First-principles data

r²SCAN+rVV10 gives SO2 on H-terminated Si(111), all top-layer Si dangling bonds capped by H (molecularly adsorbed at 0.87 per nm²) a Bader charge on the adsorbate (net, positive for electron loss) of -0.05 e and a change in vacuum level on adsorption of -0.05 eV.